{"formula": "amorphous gallium-zinc oxide (5:1 Ga:Zn)", "case": "Ga atom (bonded to 4 O at 1.82 to 1.88 Å), pristine, quenched model 8", "xc": "r2SCAN with semicore states", "remark": "such values missed their lab check; a learned potential made the glass", "⁷¹Ga C_Q [MHz]": 13.9}
{"formula": "amorphous gallium-zinc oxide (2:1 Ga:Zn)", "case": "Ga atom (bonded to 4 O; 2.36 Å from the defect) at interstitial H (charge -1; as a hydroxyl; nearest metals Zn at 2.3 Å, Ga at 2.4 Å, Ga at 2.5 Å, Ga at 2.7 Å and Ga at 2.8 Å)", "xc": "HSE06 on r2SCAN geometries", "remark": "such values missed their lab check; a learned potential made the glass; metals trap two of the electrons; includes a lasting rearrangement of the glass", "⁷¹Ga C_Q [MHz]": -30.3}
{"formula": "amorphous gallium-zinc oxide (1:2 Ga:Zn)", "case": "Ga atom (neighbours O at 1.85, 1.86 and 1.93 Å; H at 1.54 Å; nearest metal Ga at 3.03 Å; 1.54 Å from the defect) at an O vacancy holding one H (charge -1; as H on metal; the missing O was bonded to 1 Ga and 3 Zn; nearest metals Zn at 1.8 Å, Zn at 1.9 Å, Zn at 1.9 Å, Ga at 2.3 Å and Zn at 3.2 Å)", "xc": "DFT-r2SCAN", "remark": "such values missed their lab check; a learned potential made the glass; metals trap two of the electrons, and in HSE06 such forms are almost never as stable as charge +1", "⁷¹Ga C_Q [MHz]": -21.4, "EFG asymmetry parameter η": 0.85}
{"formula": "amorphous indium-gallium oxide (2:1 In:Ga)", "case": "Ga atom (bonded to 4 O at 1.84 to 1.91 Å), pristine, quenched model 6", "xc": "r2SCAN with semicore states", "remark": "such values missed their lab check; a learned potential made the glass", "⁷¹Ga C_Q [MHz]": 25.0}